Simulation summary

Formula  Space group  Functional  Result
monoclinic ordered Zr0.75Ti0.25Se3  Cm, no. 8  HSE06+D3  mean nearest-neighbour (NN) distance of zirconium for a coordination number of 8 2.760 Å; mean nearest-neighbour (NN) distance of titanium for a coordination number of 8 2.674 Å
monoclinic Zr2NiGeSi  C2/m, no. 12  r2SCAN  mean nearest-neighbour (NN) distance of zirconium for a coordination number of 8 2.853 Å
Zr2PtGe2  C2/m  r2SCAN  mean nearest-neighbour (NN) distance of zirconium for a coordination number of 8 2.927 Å